Simulation summary

[SevenNet-l3i5 (machine-learned potential)] HfTi2N (space group Cmmm): enthalpy of formation = -0.97 eV/atom
[GGA-PBEsol] In₉BiNi₅ (space group P31m): enthalpy of formation = 0.00 eV/atom